Calculated properties

Within ωB97X-D3(BJ), the product complex of the gas-phase silylation Rh(CH2CHCH2)3 + Si2Cl6 → Rh(CH2CHCH2)2(SiCl3) + SiCl3CH2CHCH2 (singlet) is found to have a Rh–C distance (bond broken in the reaction) of 2.23 Å, a Rh-C MBO (bond broken on reaction) of 1.06, a length of the silicon–silicon bond that breaks during the reaction of 5.06 Å, a Mayer index for the Si–Si bond that undergoes scission of 0.00, a Rh–Si separation for the bond created by the reaction of 2.30 Å and a Mayer bond order of the new Rh–Si bond made by the reaction of 0.86.
Within ωB97X-D3(BJ), the gas-phase reaction CpRh(C4H6) + HI → Rh(CH$_{2}$CHCHCH$_{2}$)I + C5H6 is found to have a reacting Rh-C bond length in reactant 1 of 2.20 Å, a Mayer bond order in reactant 1 of the Rh–C bond involved in the reaction of 1.89, a Hirshfeld charge of Rh in the first reactant of 0.34 e, a second reactant's reacting H–I bond length of 1.61 Å and a H-I Mayer BO (reacting bond, reactant 2) of 0.99.